| Compound | Case | Method | Remark | Shortest Hf–O bond [Å] | Distance from Hf to its farthest bonded O neighbor [Å] | Minimum Hf–O bond distance to the adsorbed species [Å] | Maximum bond length r_max(Hf–O_ads) [Å] |
|---|---|---|---|---|---|---|---|
| a-HfO2 with OH coverage of 6.7 nm⁻² | surface Hf atom (bonded to 6 O, and to 2 O of the adsorbate; 3.1 Å below the adsorbate-free surface's top heavy atom) beside reacted CF3COOH (split into C2F3O2 (on Hf) and H (on O)), surface coverage 0.84 nm⁻² | r²SCAN+rVV10 | one small patch, and a learned potential made the glass; other products may be lower | 2.04 | 2.34 | 2.30 | 2.54 |